Computed values

At the MGGAC level, HfZr3STe7 (space group P3m1) (at 6 GPa) shows a density of states within about 0.4 eV of the Fermi level of 0.254 states/eV per atom.
According to DFT-HSE06, tetragonal AgEuTeF (space group #129) has a volume of 22.8 Å³/atom.